Computed values

Formula  Symmetry  Functional  High-frequency dielectric constant ε$_∞$ used in the polaron model
H8Si9C4O15F6  P1  r²SCAN  2.05